Compound, Symmetry, Case, Functional, Result
TiSe2, R-3m, -, HSE06 hybrid DFT, DOS near EF (about ±0.2 eV) 0.103 states/eV per atom
CaLaRuNi, Amm2, -, r2SCAN meta-GGA, DOS near EF (about ±0.2 eV) 0.984 states/eV per atom; Fermi-surface average of vF 2.194 10⁵ m/s
monoclinic Cd3Al3SbAs2Se3, Cm, -, r2SCAN meta-GGA, direction-averaged hole mass mh (harmonic mean) 0.245 m_0; highest Γ-point phonon frequency of the simulation cell 342.5 cm^-1; ΔH_mix relative to CdAlAsSe (R3m) and CdAlSbSe (R3m) 0.234 meV atom⁻¹
rhombohedral Al2AsSb, R3m, under uniaxial strain of +0.5% in the [11-20] direction, GGA-PBEsol, "wavenumber of the lowest-lying optical phonon at the Brillouin zone centre (negative if imaginary) 56.00 cm^-1; κl,avg (300 K) 32.74 W/mK; in-plane (⊥ c) lattice thermal conductivity at 300 K 35.40 W/mK; c-axis lattice thermal conductivity at 300 K 27.41 W/mK; average κL at 300 K (isotopically pure) 33.22 W/mK"